Computed values

| compound | symmetry | case | functional | remark | magnetic moment per atom [μ_B/atom] |
|---|---|---|---|---|---|
| Li₂MnO₂F | Cc | - | GGA-PBEsol | - | 0.67 |
| Co₂SbVO₆ | Cmcm | - | r²SCAN | - | 0.00 |
| Co₂Cd₂N | Cmmm | - | GGA-PBE | not the ground state | 0.00 |
| CoNi₃CuAl₅ | P4mm | - | r²SCAN | - | 0.08 |
| MnAl | Pm3̄m | +1.5% shear strain between [110] and [001] | r²SCAN | - | 1.65 |
| Mn₂CoNiGe₂ | P6̄m2 | -1% biaxial strain in the (0001) plane | GGA-PBEsol | - | 0.89 |
| MgCu3O4 | P-43m | at 16 GPa | GGA-PBEsol | - | 0.00 |
| Co₃Fe | Pm3̄m | - | GGA-PBEsol | - | 1.89 |